- monoclinic Ba4Pd2Bi5 [P2/m, No. 10]: r²SCAN+rVV10 number of electrons in occupied 5p states per Ba atom 6.0, EF-referenced center of mass of the occupied Ba 5p partial DOS -13.88 eV, number of electrons in occupied 4d states per Pd atom 9.6, EF-referenced center of mass of the occupied Pd 4d partial DOS -2.58 eV, number of electrons in occupied 6s states per Bi atom 1.8, EF-referenced center of mass of the occupied Bi 6s partial DOS -10.63 eV
- Ba3Cu [P4/mmm]: r2SCAN number of electrons in occupied 5p states per Ba atom 6.0, EF-referenced center of mass of the occupied Ba 5p partial DOS -14.50 eV, number of electrons in occupied 3d states per Cu atom 9.9, EF-referenced center of mass of the occupied Cu 3d partial DOS -2.61 eV
- orthorhombic TiCrP [Pnma, No. 62]: r2SCAN number of electrons in occupied 3d states per Ti atom 3.0, EF-referenced center of mass of the occupied Ti 3d partial DOS -2.31 eV, number of electrons in occupied 3d states per Cr atom 5.2, EF-referenced center of mass of the occupied Cr 3d partial DOS -2.47 eV, number of electrons in occupied 3p states per P atom 3.8, EF-referenced center of mass of the occupied P 3p partial DOS -5.01 eV
- CrRh3Ga2 [Cmmm]: r2SCAN number of electrons in occupied 4p states per Ga atom 2.1, EF-referenced center of mass of the occupied Ga 4p partial DOS -4.37 eV
- orthorhombic VWCr14 [Cmmm, No. 65]: r2SCAN number of electrons in occupied 3d states per V atom 3.9, EF-referenced center of mass of the occupied V 3d partial DOS -1.51 eV, number of electrons in occupied 5d states per W atom 5.1, EF-referenced center of mass of the occupied W 5d partial DOS -2.57 eV, number of electrons in occupied 3d states per Cr atom 5.1, EF-referenced center of mass of the occupied Cr 3d partial DOS -2.15 eV
- monoclinic Sc2PtGe2 [C2/m, No. 12]: r2SCAN number of electrons in occupied 3d states per Sc atom 1.8, EF-referenced center of mass of the occupied Sc 3d partial DOS -2.25 eV, number of electrons in occupied 5d states per Pt atom 9.0, EF-referenced center of mass of the occupied Pt 5d partial DOS -4.31 eV, number of electrons in occupied 4s states per Ge atom 1.4, EF-referenced center of mass of the occupied Ge 4s partial DOS -9.39 eV
- C6H16N2O10Te2V2 [P-1]: r²SCAN+rVV10 number of electrons in occupied 2p states per N atom 3.6, occupied N 2p band centre relative to the VBM -6.59 eV, number of electrons in occupied 1s states per H atom 0.6, occupied H 1s band centre relative to the VBM -5.07 eV, number of electrons in occupied 3d states per V atom 3.0, occupied V 3d band centre relative to the VBM -3.09 eV
- cubic Zr32C31 [Pm-3m, No. 221]: r2SCAN number of electrons in occupied 4d states per Zr atom 2.7, number of electrons in occupied 2p states per C atom 3.3, EF-referenced center of mass of the occupied C 2p partial DOS -2.63 eV
- rhombohedral SrPbAc2O6 [R3, No. 146]: r2SCAN number of electrons in occupied 5f states per Ac atom 0.4, occupied Ac 5f band centre relative to the VBM -1.32 eV, number of electrons in occupied 2p states per O atom 4.9, occupied O 2p band centre relative to the VBM -1.23 eV
- tetragonal ZrInBi2 [P4/mmm, No. 123]: r²SCAN+rVV10 number of electrons in occupied 4d states per Zr atom 3.2, EF-referenced center of mass of the occupied Zr 4d partial DOS -1.90 eV, number of electrons in occupied 5s states per In atom 1.4, EF-referenced center of mass of the occupied In 5s partial DOS -5.04 eV, number of electrons in occupied 5p states per In atom 1.7, number of electrons in occupied 6s states per Bi atom 1.7
- orthorhombic LaSc2Se4 [Cmcm, No. 63]: r2SCAN number of electrons in occupied 5d states per La atom 1.8, number of electrons in occupied 4f states per La atom 0.2, EF-referenced center of mass of the occupied La 4f partial DOS -3.00 eV, number of electrons in occupied 3d states per Sc atom 1.7, number of electrons in occupied 4p states per Se atom 4.7, EF-referenced center of mass of the occupied Se 4p partial DOS -4.35 eV
- triclinic LiNpSn2Cl8 [P-1, No. 2]: r²SCAN+U number of electrons in occupied 6d states per Np atom 1.6, number of electrons in occupied 5f states per Np atom 4.2, occupied Np 5f band centre relative to the VBM -0.35 eV, number of electrons in occupied 5s states per Sn atom 1.9, occupied Sn 5s band centre relative to the VBM -5.02 eV, number of electrons in occupied 5p states per Sn atom 1.3